Calculated properties

* amorphous In-Ga oxide (In:Ga = 2:1), O atom (bonded to 2 In and 1 Ga at 1.82 to 2.07 Å), defect-free, quenched sample 4: r2SCAN with semicore states (remark: such values missed their lab check; a learned potential made the glass) nuclear quadrupole coupling constant C_Q of ¹⁷O 5.10 MHz
* amorphous indium gallium oxide with an atomic In:Ga ratio of 1:2, O atom (bonded to 2 In and 2 Ga; 2.91 Å from the defect) at an O vacancy (charge +2; the missing O was bonded to 3 Ga; nearest metals Ga at 2.2 Å, Ga at 2.6 Å, Ga at 2.6 Å, Ga at 3.1 Å and Ga at 3.2 Å): HSE06 on r2SCAN geometries (remark: such values missed their lab check; a learned potential made the glass; includes a lasting rearrangement of the glass) nuclear quadrupole coupling constant C_Q of ¹⁷O -1.66 MHz
* non-crystalline In–Ga–Zn oxide with [In]:[Ga]:[Zn] = 3:2:1, O atom (bonded to 1 Ga and 2 Zn; to 1 In, 1 Ga and 2 Zn without the defect; 2.71 Å from the defect) at interstitial H (charge -1; as H on metal; nearest metals In at 1.8 Å, Zn at 2.1 Å, Ga at 2.7 Å, Zn at 3.1 Å and Ga at 3.5 Å): LAK on r2SCAN geometries (remark: such values missed their lab check; a learned potential made the glass; usually not the lowest form at this charge) nuclear quadrupole coupling constant C_Q of ¹⁷O 4.51 MHz
* amorphous gallium zinc oxide with an atomic Ga:Zn ratio of 5:1, O atom (of a hydroxyl; neighbours Ga at 2.01 Å (which has 5 O), Ga at 2.11 Å (5 O), Zn at 2.19 Å (4 O); H at 0.967 Å; 0.97 Å from the defect) at interstitial H (charge -1; as a hydroxyl; nearest metals Ga at 2.5 Å, Zn at 2.6 Å, Ga at 2.7 Å, Zn at 2.8 Å and Ga at 3.0 Å): DFT (r2SCAN) (remark: such values missed their lab check; a learned potential made the glass; metals trap two of the electrons) nuclear quadrupole coupling constant C_Q of ¹⁷O -6.37 MHz, EFG tensor asymmetry 0.29